DFT results

AlBAsSb (space group Pmm2, orthorhombic), uniaxially strained by +4.5% along [001], zero transverse strain | r2SCAN | DOS within ~0.2 eV of E_F 0.060 states/eV per atom | E(ε) − E(0) 20.34 meV per atom | uniaxial normal stress (compression negative) 6.790 GPa
HgCd2Sn2Te5 (space group Imm2, orthorhombic), keeping the HgPb2Sn2Te5 lattice | LDA | DOS within ~0.2 eV of E_F 0.290 states/eV per atom
barium pernitride (BaN2) (space group C2/c, monoclinic), keeping the RaN2 lattice | r²SCAN+SOC | DOS within ~0.2 eV of E_F 0.511 states/eV per atom
beta-MoGe2 (space group I4/mmm) | LDA | DOS within ~0.2 eV of E_F 0.235 states/eV per atom | Fermi-surface average of v_F 3.990 10⁵ m/s
Co2PbGe2 (space group P-3m1, trigonal) | PBEsol | DOS within ~0.2 eV of E_F 0.692 states/eV per atom | G_VRH 21.37 GPa | VRH Young's modulus 60.59 GPa | single-crystal elastic constant C11 138.8 GPa | single-crystal elastic constant C12 110.8 GPa | single-crystal elastic constant C13 82.58 GPa
MgGa (space group Cmcm, orthorhombic) | PBEsol | DOS within ~0.2 eV of E_F 0.334 states/eV per atom | Fermi-surface average of v_F 10.00 10⁵ m/s | isotropically averaged Drude plasma energy 8.047 eV | ρ × λ (directional average) 9.321 10⁻¹⁶ Ω m²
ScZrSnN (space group P-6m2, hexagonal) | LDA | DOS within ~0.2 eV of E_F 0.367 states/eV per atom
IrCu3 (space group Pmm2, orthorhombic) | r2SCAN | DOS within ~0.2 eV of E_F 0.646 states/eV per atom | isotropically averaged Drude plasma energy 5.706 eV | ρ × λ (directional average) 7.951 10⁻¹⁶ Ω m²
La3YBi4 (space group Cmmm) | WC | DOS within ~0.2 eV of E_F 0.145 states/eV per atom
platinum digermanide (PtGe2) (space group Pnnm, orthorhombic), biaxially strained by +1% in the (001) plane | r²SCAN+SOC | DOS within ~0.2 eV of E_F 0.353 states/eV per atom
Ru5Ni (space group P-6m2, hexagonal), under 5 GPa | PBEsol | DOS within ~0.2 eV of E_F 0.939 states/eV per atom
IrCuAl2 (space group Fm-3m) | LDA | DOS within ~0.2 eV of E_F 0.354 states/eV per atom | Fermi-surface average of v_F 8.258 10⁵ m/s | G_VRH 51.83 GPa | VRH Young's modulus 142.9 GPa | single-crystal elastic constant C11 215.2 GPa | single-crystal elastic constant C12 185.7 GPa
Ni3Sn4 (space group C2/m, monoclinic), under 5 GPa | r2SCAN | DOS within ~0.2 eV of E_F 0.372 states/eV per atom
TaMo4N5 (space group Amm2) | r2SCAN | DOS within ~0.2 eV of E_F 0.480 states/eV per atom
Sn3C (space group Imm2, orthorhombic) | PBEsol | DOS within ~0.2 eV of E_F 0.257 states/eV per atom
Pd3CuSn2 (space group P4/mmm, tetragonal) | r2SCAN | DOS within ~0.2 eV of E_F 0.421 states/eV per atom | isotropically averaged Drude plasma energy 5.993 eV | unscreened plasma energy in the basal plane 6.169 eV | intraband plasma energy for polarisation parallel to the c axis 5.625 eV | ρ × λ (directional average) 10.44 10⁻¹⁶ Ω m² | resistivity–mean free path product in the basal plane 9.883 10⁻¹⁶ Ω m²
Ti2CO (space group R3m, rhombohedral) | r2SCAN | DOS within ~0.2 eV of E_F 0.187 states/eV per atom | Fermi-surface average of v_F 2.808 10⁵ m/s | isotropically averaged Drude plasma energy 1.935 eV | unscreened plasma energy in the basal plane 2.104 eV | intraband plasma energy for polarisation parallel to the c axis 1.544 eV | ρ × λ (directional average) 37.66 10⁻¹⁶ Ω m²
Sn2TiSe6 (space group R-3) | PBEsol | DOS within ~0.2 eV of E_F 0.395 states/eV per atom
HfTi2Cr (space group Immm, orthorhombic) | HSE06 | DOS within ~0.2 eV of E_F 0.703 states/eV per atom | Fermi-surface average of v_F 3.676 10⁵ m/s
Ga2SbB2P5 (space group Cm), on the lattice of Ga2AlB2P5 | LDA | DOS within ~0.2 eV of E_F 0.239 states/eV per atom
Ti2W5 (space group R-3m, rhombohedral) | r2SCAN | DOS within ~0.2 eV of E_F 0.859 states/eV per atom
LaAu4 (space group I4/mmm, tetragonal) | r²SCAN+D4+SOC | DOS within ~0.2 eV of E_F 0.347 states/eV per atom
Co3PdC (space group Pm-3m, cubic) | rSCAN | DOS within ~0.2 eV of E_F 0.578 states/eV per atom | spin polarisation in the vicinity of the Fermi level -58.60 % | maximum local spin moment 1.803 Bohr magnetons
Au2Ga2S3Se (space group P3m1, trigonal), under 3 GPa | optPBE-vdW | DOS within ~0.2 eV of E_F 0.353 states/eV per atom